When H2PO4⁻-assisted hydrolysis of the Si–N bond in Si(NH2)2(OH)-NHSiH3 (a silicon nitride cluster model) in aqueous solution (3 additional explicit H₂O, etchant at 1 mol L⁻¹, associative reaction path) is calculated with LC-ωPBE-D3(BJ)/SMD//B3LYP-D4 (remark: this method missed its lab check; in ωB97M-V/SMD it lies below a neighboring minimum, so is no barrier from that side), the ΔG_TS4 relative to the sum of the isolated reactants (H transfer, T = 25 °C) is -35.1 kJ/mol.

When Sr4Zr3O10 (P21/c) is calculated with DFT-LDA (remark: this method missed its lab check; the Ruddlesden-Popper cell can't hold tilts that may lower it), the calculated electronic band gap is 3.79 eV.

We ran PBE0-D3(BJ)/SMD//B3LYP-D4 on the aqueous cleavage of the Ga-P bond of Ga(OH)2(H2O)-PH2 (a cluster model of GaP) by acetic acid (3 further explicit waters, etchant at 1 mol/L, a path on which the metal first binds the new group) (remark: this method missed its lab check; the metal has fewer neighbors than in many solids, so may react far more easily than its film; the metal may hold too few waters; ωB97M-V's barriers on metals are below measured ones) and found that its activation free energy at 25 °C (largest rise from the reactants or any earlier minimum) is 59.9 kJ/mol and its log10(k_Eyring/s⁻¹) per bond at 25 °C with 1 mol/L etchant is 2.3.

We ran r2SCAN+rVV10 on a free-standing (01-11) film of 6 cation layers cut from hexagonal (P-3m1) La2O3 (indices based on a 3.9 × 3.9 × 6.1 Å unit cell, 2×1 supercell, coverage of 1 H2O per 55 Å² on each side) (remark: not checked against measurements; sensitive to the arrangement of H) and found that its size of the vacuum-level shift from one face to the other is 0.00 eV and its ionisation potential shift relative to the clean slab (measured from the bulk valence band maximum, averaged over the two faces) is 0.08 eV.